crystal	case	method	remark	quadrupole coupling C_Q of ¹⁷O [MHz]
a-InGaZnO4	O atom (bonded to 2 Ga and 2 Zn at 1.83 to 2.38 Å), quenched, defect-free, sample ID 6	r²SCAN with semicore states	such values missed their lab check; a learned potential made the glass	-4.27